Calculations on a hexagonal VB₂(101̄1)/olivine-type BeAl₂O₄(100) Schottky contact with r2SCAN+rVV10 with HSE06 band edges (remark: this method failed a lab check: a barrier's change between two metals on one substrate) yield an n-SBH of 4.72 eV and a p-SBH of 3.69 eV. With r2SCAN with HSE06 band edges, we obtain for the La/diamond(100) metal-semiconductor junction (remark: this method failed its lab check) an n-SBH of 4.37 eV and a p-SBH of 0.93 eV. Calculations on a tetragonal Mo₂N(001)/tetragonal LaOF(001) Schottky contact with r2SCAN+rVV10 with HSE06 band edges (remark: this method failed a lab check: a barrier's change between two metals on one substrate) yield an n-SBH of 2.63 eV and a p-SBH of 3.76 eV. Calculations on the TiTe/Si(111) metal-semiconductor junction with r2SCAN with HSE06 band edges (remark: this method failed its lab check) yield an n-SBH of 0.28 eV and a p-SBH of 0.84 eV. With r2SCAN+rVV10 with HSE06 band edges, we obtain for Pm-3m YbHg(100) on Pca21 ZrO2(100) (remark: this method failed a lab check: a barrier's change between two metals on one substrate) an n-SBH of 0.94 eV and a p-SBH of 4.56 eV. With r2SCAN with HSE06 band edges, we obtain for the Y₃Si₅/Si(100) metal-semiconductor junction, with segregated Mg (remark: this method failed its lab check) an n-SBH of 0.23 eV and a p-SBH of 0.89 eV. With r2SCAN with HSE06 band edges, we obtain for the Sr/CdSe(101̄0) metal-semiconductor junction (remark: this method failed a lab check: a barrier's change between two contacts on one III–V crystal; this method failed a lab check: a barrier's change between two nitrides or other such compounds on Si or Ge) an n-SBH of -0.43 eV and a p-SBH of 1.85 eV. Calculations on the ScNiGa₂/6H-SiC(0001) metal-semiconductor junction with r2SCAN with HSE06 band edges (remark: this method failed its lab check) yield an n-SBH of 0.80 eV and a p-SBH of 2.11 eV. Calculations on a hexagonal Zr₅Al₃C(0001)/orthorhombic V₂MoO₈(010) Schottky contact with r2SCAN+rVV10 with HSE06 band edges (remark: this method failed a lab check: a barrier's change between two metals on one substrate) yield an n-SBH of -0.19 eV and a p-SBH of 2.14 eV. Calculations on a-Hf₀.₉Si₀.₁O₁.₄₅N₀.₃₆ deposited on Si with r2SCAN with hybrid band edges (remark: a learned potential made the glass; this method failed its lab check) yield a CBO (barrier for electrons) of 1.272 eV and a VBO (barrier for holes) of 2.552 eV. With r2SCAN+rVV10 with HSE06 band edges, we obtain for the Sb(0001)/rock salt-type KCl(110) interface an n-SBH of 3.64 eV. Calculations on the HfSi₂/Ge(110) metal-semiconductor junction with r2SCAN with HSE06 band edges yield an n-SBH of 0.46 eV and a p-SBH of 0.19 eV. Calculations on the PdBi₂/Si(110) metal-semiconductor junction with r2SCAN with HSE06 band edges (remark: this method failed its lab check) yield an n-SBH of 0.68 eV and a p-SBH of 0.43 eV. With r2SCAN with HSE06 band edges, we obtain for the Tm/AlN(101̄0) metal-semiconductor junction (remark: this method failed its lab check; 4f levels left out) an n-SBH of 1.91 eV and a p-SBH of 3.70 eV. With r2SCAN+rVV10 with HSE06 band edges, we obtain for an orthorhombic PtSi(100)/monoclinic Nb₂O₅(100) Schottky contact (remark: this method failed a lab check: a barrier's change between two metals on one substrate) an n-SBH of 0.22 eV and a p-SBH of 3.88 eV. With r2SCAN+rVV10 with HSE06 band edges, we obtain for a MgCu2-type NdPt₂(110)/tetragonal Ca₄As₂O(001) Schottky contact (remark: this method failed a lab check: a barrier's change between two metals on one substrate; 4f levels left out) an n-SBH of 0.69 eV and a p-SBH of 1.17 eV.